Computed values

A Pd-on-Zr substitution in Pb₂ZrTiO₆ (R3m, No. 160) was studied in DFT (r2SCAN) (remark: a lower state may be missing; the spin is unsure; this charge state isn't settled), where its Pd local moment for q = +5 (PAW sphere) equals 0.02 Bohr magnetons. Within r²SCAN+rVV10//rev-vdW-DF2, Me-amd_ads + O_ads → CH₃NC(CH₃)NCH₂_ads + OH_ads on Co(0001) (Me-amd: N,N'-dimethylacetamidinate) (remark: not checked against measurements) is found to have an energy of reaction with all species adsorbed separately of 0.25 eV. The band of the O-H stretch of weakly hydrogen-bonded OH bonded to Si (2 modes per cell) at the reacting site before the step O-Ru(C5H5)* + HCOOH → O-Ru(O2CH)* + CpH (earlier: RuCp2 binds at O-H and loses Cp as CpH) on α-cristobalite SiO2(101) with 4.9 single silanols per nm² (1.6 nm² cell) was studied in rev-vdW-DF2 (remark: not checked against measurements), where its IR intensity per cell with the field normal to the surface equals 15 km/mol. Within hybrid DFT (HSE06), oxygen vacancy (V_O) close to the interface between amorphous La₂O₃ and amorphous SiO₂ (at a depth of 2.9 Å in amorphous La₂O₃ from interface 2, 4-fold coordinated by La) (remark: one site in one model; the glass itself may hold the carrier; includes a wider rearrangement of the stack; the carrier is trapped on other atoms nearby; not converged with the cell's size; a lower structure may be missing; this method missed its lab check) is found to have a (+2/+1) charge transition level above the a-La₂O₃ VBM of 3.85 eV, a depth of the (+2/+1) defect level below the conduction band edge of amorphous La₂O₃ of 0.87 eV, a (+2/+1) charge transition level above the a-SiO₂ VBM of 5.96 eV and a depth of the (+2/+1) defect level below the conduction band edge of amorphous SiO₂ of 1.51 eV. Within rev-vdW-DF2, the decomposition of surface-bound CH₄ to surface-bound CH₃ and H on Si-terminated NbSi₂(101̄2) bearing a CH₃ precoverage of 7.8 per nm² (simulation cell of 1.53 nm² in the surface plane) (remark: this method missed its lab check on clean surfaces' barriers; the surface itself rearranges; may include a further rebuilding of the surface) is found to have a barrier height from the adsorbed reactant to the transition state of 1.22 eV, an ETS − E(gas-phase reactant) of 1.07 eV and a transition-state energy relative to that on the clean surface, both referenced to the gas phase of 0.10 eV. Within DD-RSH-CAM, a Sr-on-B substitution in cubic BP (remark: not converged with the cell's size; this method missed its lab check) is found to have a charge-state transition level (1+/0) referenced to the VBM of 0.48 eV, a charge-state transition level (1+/0) under the CBM of 1.47 eV, a charge-state transition level (0/1-) referenced to the VBM of 1.07 eV and a charge-state transition level (0/1-) under the CBM of 0.89 eV. Au on Si's site next to Sn on Si's site in diamond cubic Si (Fd-3m) (charge 0, spin 1/2, about Cs symmetry, nucleus: Si with 4 Si at 2.36 to 2.37 Å, 3.82 Å from the atom with the most spin, mean of 2 alike) was studied in hybrid DFT (HSE06), where its N↑ − N↓ in the atom's Voronoi cell equals 0.019 electrons, its atomic s spin population ρs (PAW sphere) equals 0.002 electrons and its atomic p spin population ρp (PAW sphere) equals 0.007 electrons. An ordered monolayer of the phosphonic acid C12H24F3O3P (R-PO(OH)2 → RPO3H* + H*, R = 12,12,12-trifluorododecyl, H* on a surface anion) on bare AlN(10-10) (4.32 molecules per nm², 2 per cell) was studied in BEEF-vdW on rev-vdW-DF2 geometries (remark: not checked against measurements; protons moved, so the layer isn't quite the equation's product; the molecules pull a cation off the surface, and may etch it), where its per-molecule reaction energy ΔEr (from the uncoated surface and gaseous reactant, ΔEr < 0 favorable) equals -6.03 eV.